First-principles data

Task: estimate the B3LYP-D4/C-PCM result for the first transition state in the aqueous cleavage of the Sn-N bond of Sn(OH)3-NHSn(OH)3 (a cluster model of the oxidised surface of a nitride of Sn) by F⁻ (3 further explicit waters, etchant at 1 mol/L, a path on which the metal first binds the new group; at this point: Sn-F forms).
Answer: Sn-N bond distance (bond to the leaving group) 2.195 angstrom, imaginary frequency (absolute value) 96 cm^-1, incipient Sn–F bond length 2.823 angstrom and bond angle between the attacking and departing groups 92 degrees

Q: What does B3LYP-D4/C-PCM give for the transition state in the aqueous cleavage of the Sn-N bond of Sn(OH)3-NHSn(OH)3 (a cluster model of the oxidised surface of a nitride of Sn) by water (3 further explicit waters, in pure water, hydrolysis; at this point: Sn-N breaks)?
A: The Sn-N bond distance (bond to the leaving group) is 3.203 angstrom and the imaginary frequency (absolute value) is 147 cm^-1.